formula; case; theory; remark; lg of the uptake rate on surface-oxidised Mo relative to that on SiO₂, at 150 °C; lg of the uptake rate on surface-oxidised Mo relative to that on SiO₂, at 250 °C; lg of the uptake rate on surface-oxidised Mo relative to that on SiO₂, at 350 °C
Mo native oxide (a-MoO₃ model, OH density 4.1 nm⁻²) versus a-SiO₂ (OH density 4.1 nm⁻²); initial uptake of bis(cyclopentadienyl)dimethylhafnium with no inhibitor, precursor at 10 Pa; transition-state theory on HSE06-D3(BJ)//r²SCAN+rVV10 (no better than guessing on published processes); "r2SCAN+rVV10 missed its lab check on sticking probabilities; first steps on ideal surfaces, not a film's selectivity; one patch of a glass that a learned potential made; the slab has a lower form; this approach missed its lab check on selectivity; uptake on oxidised Mo may be too high"; 0.0; 0.0; 0.1